First-principles data

Calculations on a (100) slab in vacuum with 6 cation layers cleaved from bulk α-PbO2-type GeO2 (space group Pbcn) (indexing cell 4.3 Å × 5.3 Å × 4.8 Å, H2O uptake of 1 per 25 Å² per side) with one-shot HSE06 on r²SCAN+rVV10 orbitals and geometries (remark: this method missed its lab check; sensitive to the arrangement of H; the k-mesh can miss a band edge) yield an ionisation energy (from the bulk band edge, mean of both faces) of 8.95 eV.
With r²SCAN+rVV10, we obtain for a free-standing (101) film of 8 cation layers cut from monoclinic (P21/c) ZrO2 (with 3 H2O taken up on each face per 42 Å² cell) (remark: not checked against measurements; sensitive to the arrangement of H; the k-mesh can miss a band edge) an ionisation energy (mean of both faces) of 6.24 eV, an electron affinity (mean of both faces) of 1.71 eV and a calculated band gap (counting any surface states) of 4.5 eV.
With r²SCAN+rVV10, we obtain for a (110) slab in vacuum with 4 cation layers cleaved from bulk α-PbO2-type TiO2 (space group Pbcn) (indexing cell 4.5 Å × 5.5 Å × 4.9 Å, H2O uptake of 3 per 35 Å² per side) (remark: the same calculation in HSE06 missed its lab check; some molecules are loosely bound and turn easily; sensitive to the arrangement of H; the k-mesh can miss a band edge) an ionisation energy (from the bulk band edge, face with the higher vacuum level) of 7.24 eV and an ionisation energy (from the bulk band edge, face with the lower vacuum level) of 6.84 eV.
With one-shot HSE06 on r²SCAN+rVV10 orbitals and geometries, we obtain for a polar o-phase (Pca21) ZrO2 (100) film with 6 layers of metal ions and vacuum on both sides (polar axis along c, 1×2 cell, no passivation, 1 Zr replaced by La and 1 O replaced by F per 51 Å² cell, dopants in the first cation layer) (remark: not checked against measurements; the doped film is only metastable; the k-mesh can miss a band edge) an ionisation energy (face near the dopants) of 7.56 eV, an ionisation energy (far face) of 8.34 eV, an electron affinity (face near the dopants) of 2.34 eV, an electron affinity (far face) of 3.12 eV and a calculated band gap (counting any surface states) of 5.2 eV.
Calculations on a polar o-phase (Pca21) Hf0.5Zr0.5O2 (010) film with 6 layers of metal ions and vacuum on both sides ((1×2) surface cell, no adsorbates, polar axis along [001], Hf and Zr on alternating planes) with r²SCAN+rVV10 (remark: not checked against measurements; it may have no barrier to the lower form; only metastable; the k-mesh can miss a band edge) yield an ionisation energy (face with the higher vacuum level) of 8.18 eV, an ionisation energy (face with the lower vacuum level) of 7.39 eV, an electron affinity (face with the higher vacuum level) of 4.00 eV and an electron affinity (face with the lower vacuum level) of 3.20 eV.
Calculations on a freestanding (001)-oriented monoclinic HfO2 (P21/c) thin film with a thickness of 6 cation layers (2×1 lateral cell (53 Å²), no adsorbates, 1 substitutional Y at Hf sites and 1 H_i, dopants in the film centre) with r²SCAN+rVV10 (remark: not checked against measurements; the k-mesh can miss a band edge) yield an ionisation energy (face with the higher vacuum level) of 7.40 eV, an ionisation energy (face with the lower vacuum level) of 7.13 eV, an electron affinity (face with the higher vacuum level) of 3.44 eV, an electron affinity (face with the lower vacuum level) of 3.16 eV and a calculated band gap (counting any surface states) of 4.0 eV.
With r²SCAN+rVV10, we obtain for a free-standing (101) film of 6 cation layers cut from tetragonal (P42/nmc) ZrO2 (indexed on a 3.6 × 3.6 × 5.2 Å cell, bare, doped with 1 Be for Zr and 1 O vacancy per 45 Å² cell, dopants in the outermost cation layer) (remark: not checked against measurements; the k-mesh can miss a band edge) an ionisation energy (face near the dopants) of 6.51 eV, an ionisation energy (far face) of 6.60 eV, an electron affinity (face near the dopants) of 2.80 eV, an electron affinity (far face) of 2.89 eV and a calculated band gap (counting any surface states) of 3.7 eV.
With r²SCAN+rVV10, we obtain for a freestanding (-111)-oriented monoclinic Hf0.5Zr0.5O2 (P21/c) thin film with a thickness of 6 cation layers (Hf and Zr in alternate planes, with 2 H2O taken up on each face, doped with 1 Si for Hf per 44 Å² cell, dopants in the outermost cation layer at the face with the higher vacuum level before doping) (remark: not checked against measurements; includes a lasting rearrangement of the host; sensitive to the arrangement of H; the k-mesh can miss a band edge) an ionisation energy (face with the higher vacuum level before doping) of 6.28 eV, an ionisation energy (face with the lower vacuum level before doping) of 6.54 eV, an electron affinity (face with the higher vacuum level before doping) of 1.96 eV, an electron affinity (face with the lower vacuum level before doping) of 2.22 eV and a calculated band gap (counting any surface states) of 4.3 eV.
Calculations on a free-standing (11-20) film of 8 cation layers cut from hexagonal (P-3m1) La2O3 (indexed on a 3.9 × 3.9 × 6.1 Å cell, with 2 HF taken up on each face per 41 Å² cell) with r²SCAN+rVV10 (remark: not checked against measurements; sensitive to the arrangement of H; the k-mesh can miss a band edge) yield an ionisation energy (mean of both faces) of 5.21 eV, an electron affinity (mean of both faces) of 0.97 eV and a calculated band gap (counting any surface states) of 4.2 eV.
Calculations on a free-standing (100) slab of cubic (Fm-3m) HfO2 with 6 cation layers (H2O coverage of 2 per 25 Å² on each side) with HSE06 on r²SCAN+rVV10 geometries (remark: not checked against measurements; the film left that phase as it relaxed, and what it became depends on the search; sensitive to the arrangement of H; the k-mesh can miss a band edge) yield an ionisation energy (face with the higher vacuum level) of 7.38 eV and an ionisation energy (face with the lower vacuum level) of 6.11 eV.
Calculations on a free-standing (101) film of 6 cation layers cut from tetragonal (P42/nmc) Hf0.5Zr0.5O2 (indexed on a 3.6 × 3.6 × 5.2 Å cell, Hf and Zr in alternate planes, bare, doped with 1 Zn for Hf and 1 O vacancy per 45 Å² cell, dopants in the second cation layer) with one-shot HSE06 on r²SCAN+rVV10 orbitals and geometries (remark: not checked against measurements; the doped film is only metastable; the k-mesh can miss a band edge) yield an ionisation energy (face near the dopants) of 6.97 eV, an ionisation energy (far face) of 7.89 eV, an electron affinity (face near the dopants) of 1.39 eV, an electron affinity (far face) of 2.32 eV and a calculated band gap (counting any surface states) of 5.6 eV.
With r²SCAN+rVV10, we obtain for a polar o-phase (Pca21) Hf0.5Zr0.5O2 (100) film with 6 layers of metal ions and vacuum on both sides (c-axis polar, Hf and Zr planes alternating, 1×2 supercell, no adsorbates, 1 Ca replacing Hf plus 1 O vacancy per 51 Å² cell, dopants in the mid-film layers) (remark: not checked against measurements; the doped film is only metastable; the k-mesh can miss a band edge) an ionisation energy (face with the higher vacuum level before doping) of 7.54 eV, an ionisation energy (face with the lower vacuum level before doping) of 7.56 eV, an electron affinity (face with the higher vacuum level before doping) of 3.46 eV, an electron affinity (face with the lower vacuum level before doping) of 3.48 eV and a calculated band gap (counting any surface states) of 4.1 eV.
With one-shot HSE06 on r²SCAN+rVV10 orbitals and geometries, we obtain for a free-standing (100) film of 6 cation layers cut from polar orthorhombic (Pca21) ZrO2 (polar axis c, 1×2 cell, bare, doped with 2 Nd for Zr and 1 O vacancy per 51 Å² cell, dopants in the outermost cation layer) (remark: not checked against measurements; the doped film is only metastable; the k-mesh can miss a band edge; 4f levels left out) an ionisation energy (face near the dopants) of 6.80 eV, an ionisation energy (far face) of 8.35 eV, an electron affinity (face near the dopants) of 1.94 eV, an electron affinity (far face) of 3.49 eV and a calculated band gap (counting any surface states) of 4.9 eV.
With one-shot HSE06 on r²SCAN+rVV10 orbitals and geometries, we obtain for free-standing TiO2 in the rutile structure (P42/mnm, (110) slab, thickness = 6 cation layers) (2x1 cell, bare film, Ge-doped at 1 Ti sites, cell area 38 Å², dopants at the surface cation sites) (remark: not checked against measurements; the k-mesh can miss a band edge) an ionisation energy (face near the dopants) of 8.33 eV and an ionisation energy (far face) of 8.31 eV.